{"compound": "an extra Ag atom in amorphous ZrSiO4", "system": "charge -1, Fermi level at mid-gap, mean over cells' lowest sites", "method": "HSE06 on r2SCAN geometries", "remark": "not checked against measurements; a learned potential made the glass", "solution energy (against a free Ag atom) [eV]": 1.42}
{"compound": "AlTa2C", "space_group": "P63/mmc", "system": "point defect La_{Al}", "method": "RPBE on r2SCAN geometries", "remark": "not checked against measurements", "solution energy (against bulk La and bulk Al) [eV]": 3.34}
{"compound": "extra W atom in amorphous SiOₓ with x = 1.5", "system": "+1 charge state, Fermi level at the middle of the gap, averaged over supercells using the most stable site in each", "method": "DD-PBE0 on r2SCAN geometries", "remark": "not checked against measurements; the glass is a bond-switching model", "solution energy (against a free W atom) [eV]": -1.90}
{"compound": "Ta2C (ditantalum carbide)", "space_group": "P-3m1", "system": "point defect Rh_{i}", "method": "PBEsol on r2SCAN geometries", "remark": "not checked against measurements", "solution energy (against bulk Rh) [eV]": 4.92}
{"compound": "Ni3Si (trinickel silicide)", "space_group": "Pm-3m", "system": "point defect Cr_{Si}", "method": "r²SCAN", "remark": "not checked against measurements", "solution energy (against bulk Cr and bulk Si) [eV]": 2.15}
{"compound": "ZrB2 (zirconium boride)", "space_group": "P6/mmm", "system": "point defect Ti_{Zr}", "method": "optB86b-vdW on r2SCAN geometries", "remark": "not checked against measurements; may not be converged with the cell's size", "solution energy (against bulk Ti and bulk Zr) [eV]": 0.30}
{"compound": "Ta4N5", "space_group": "I4/m", "system": "one B atom captured by the N monovacancy, energetically preferred inequivalent N site, B surrounded by 5 Ta, with vacancy formation, μ(B) set by B2H6 giving off H2, removed N relative to the element", "method": "r2SCAN+rVV10 on rescaled r2SCAN geometries", "remark": "not checked against measurements", "solution energy (without zero-point energy) [eV]": 2.17, "solution energy (with zero-point energy from r2SCAN) [eV]": 1.86}
{"compound": "non-crystalline CaMgSi2O6", "system": "one N2 molecule, lowest-energy interstitial site of one cell, centre 1.94 Å from the nearest pristine host atom, shortest contact with the host N···Mg 2.33 Å", "method": "PBE0-D3(BJ) on r2SCAN+rVV10 geometries", "remark": "not checked against measurements; a learned potential made the glass; bonds of the glass change", "solution energy (from the free gas, negative if bound) [eV]": 0.75}
{"compound": "ZrC", "space_group": "Fm-3m", "system": "In on C's site, rich limits set by the pure elements or spontaneous vacancies, ignoring other compounds", "method": "r²SCAN", "remark": "not checked against measurements", "solution energy (Zr-rich, In from bulk In) [eV]": 4.60, "solution energy (C-rich, In from bulk In) [eV]": 5.75}
{"compound": "an extra Ru atom in amorphous TiSi2O6", "system": "charge 0, mean over cells' lowest sites", "method": "HSE06 on r2SCAN geometries", "remark": "not checked against measurements; a learned potential made the glass; an electronic state is unsure", "solution energy (against a free Ru atom) [eV]": -2.14}
{"compound": "RuTi", "space_group": "Pm-3m", "system": "interstitial Cl, most stable site, Cl next to 2 Ru and 4 Ti, Cl taken from Cl2 gas", "method": "RPBE on rescaled r2SCAN geometries", "remark": "not checked against measurements", "solution energy (without zero-point energy) [eV]": 5.13, "solution energy (with zero-point energy from r2SCAN) [eV]": 5.19}
{"compound": "TiSi", "space_group": "Pnma", "system": "I trapped at a vacancy of Si, I next to 7 Ti and 3 Si, including the vacancy's formation, I taken from I2 gas, removed Si referred to the pure element", "method": "r²SCAN", "remark": "not checked against measurements", "solution energy (without zero-point energy) [eV]": 4.44, "solution energy (with zero-point energy) [eV]": 4.46}